{"compound": "α-cristobalite SiO2(101) with 4.9 Cl per nm²", "system": "reaction Cl* + aniline → NHPh* + HCl, 1.63 nm² cell, gas at 10 Pa", "method": "transition-state theory on HSE06-D3(BJ)//r2SCAN+rVV10", "remark": "r2SCAN+rVV10 missed its lab check on sticking probabilities", "log10 of the net rate per site in s⁻¹ at 150 °C, ignoring competing reactions": -9.7, "log10 of the net rate per site in s⁻¹ at 250 °C, ignoring competing reactions": -8.1, "log10 of the net rate per site in s⁻¹ at 350 °C, ignoring competing reactions": -7.0, "log10 of the net rate per site in s⁻¹ at 450 °C, ignoring competing reactions": -6.2}